[DFT-r2SCAN] monoclinic HfO2 in P21/c, tantalum interstitial, net spin 1 μB at charge 0 and 0 μB at charge -1 (remark: the host also self-traps holes; such energies were too low in their lab check): vertical photoluminescence energy for hole capture at charge -1 = 3.64 eV
[DFT-HSE06] low quartz (SiO2), hydrogen–carbon complex (H_i–C_O), net spin 1 μB at charge 0 and 0 μB at charge -1 (remark: such energies were too low in their lab check): classical (Franck-Condon) emission energy for radiative electron capture at charge 0 = 1.50 eV, vertical photoionisation energy for electron release from charge state -1 = 3.85 eV, vertical photoluminescence energy for hole capture at charge -1 = 3.97 eV, vertical photoionization energy for hole emission from charge state 0 = 6.32 eV
[HISS] diamond cubic Si, silicon–tin complex (Si_i–Sn_Si), net spin 1 μB at charge +1 and 0 μB at charge 0, in a metastable form at charge +1 (remark: one charge is never the lowest (negative U); it has rearranged away from the named sites; the pair isn't bound at some charges; such values missed their lab check): classical (Franck-Condon) emission energy for radiative electron capture at charge +1 = 0.27 eV, vertical photoionisation energy for electron release from charge state 0 = 1.12 eV, vertical photoluminescence energy for hole capture at charge 0 = 0.30 eV, vertical photoionization energy for hole emission from charge state +1 = 1.15 eV
[DD-r²SCAN] wurtzite GaN in P63mc, substitutional silver on the gallium site, net spin 3 μB at charge +1 and 2 μB at charge 0 (remark: such values missed their lab check): classical (Franck-Condon) emission energy for radiative electron capture at charge +1 = 2.38 eV, vertical photoionisation energy for electron release from charge state 0 = 3.13 eV, vertical photoluminescence energy for hole capture at charge 0 = 0.56 eV, vertical photoionization energy for hole emission from charge state +1 = 1.31 eV
[DFT-r2SCAN] 4H-SiC, carbon interstitial, net spin 1 μB at charge +1 and 2 μB at charge 0 (remark: the spin is unsure; such energies were too low in their lab check): classical (Franck-Condon) emission energy for radiative electron capture at charge +1 = 1.01 eV, vertical photoionisation energy for electron release from charge state 0 = 1.86 eV, vertical photoluminescence energy for hole capture at charge 0 = 0.75 eV, vertical photoionization energy for hole emission from charge state +1 = 1.59 eV
[DFT-HSE06] m-ZrO2, substitutional silicon on the zirconium site, net spin 1 μB at charge +1 and 0 μB at charge 0, in a metastable form at charge 0 (remark: it has rearranged away from the named sites; such energies were too low in their lab check): classical (Franck-Condon) emission energy for radiative electron capture at charge +1 = 2.71 eV
[HISS] beta-Si3N4, substitutional rhodium on the silicon site, net spin 1 μB at charge -2 and 0 μB at charge -3, in a metastable form at charge -2 (remark: one charge is never the lowest (negative U); the spin is unsure; a lower electronic state was found; such values missed their lab check): classical (Franck-Condon) emission energy for radiative electron capture at charge -2 = 0.21 eV, vertical photoionisation energy for electron release from charge state -3 = 3.38 eV, vertical photoluminescence energy for hole capture at charge -3 = 3.25 eV, vertical photoionization energy for hole emission from charge state -2 = 6.42 eV
[DFT-r2SCAN] beta-Ga2O3 in C2/m, vacancy of O next to interstitial H, on the O site with 4 Ga neighbours at a mean 2.01 Å, net spin 0 μB at charge +3 and 1 μB at charge +2, in a metastable form at charge +2 (remark: one charge is never the lowest (negative U); the pair isn't bound at some charges; the host also self-traps holes; such energies were too low in their lab check): vertical photoluminescence energy for hole capture at charge +2 = 1.71 eV